- Au5CuAs2 [#139]: PBEsol (remark: doubtful: the cell and its end members may not have kept one structure) mixing enthalpy with respect to Pm-3m Cu3As and Pm-3m Au3As -1.714 meV per atom